At the hybrid DFT (HSE06) level, C on B's site next to C on N's site in BN in F-43m (charge +1, spin 1/2, about Cs symmetry, nucleus: B with 3 N at 1.55 to 1.59 Å and 1 C at 1.60 Å, 1.6 Å from the atom with the most spin, mean of 2 alike) (remark: in a test radical the isotropic part was over 25% off the all-electron value) shows an isotropic ¹¹B hyperfine coupling a of -7.65 MHz and an axial ¹¹B hyperfine coupling b (A∥ = a + 2b) of 2.92 MHz.